Compound & Symmetry & Case & Functional & Result \\
\hline
VSe2 & - & sheet & GGA-PBEsol & electronic density of states near the Fermi level (within about 0.4 eV) 0.447 states/eV per atom; spin polarization near the Fermi level 1.87 %; largest atomic spin magnetic moment 0.865 μB \\
HfMoGa6 & P4/mmm & - & HSE & electronic density of states near the Fermi level (within about 0.4 eV) 0.272 states/eV per atom \\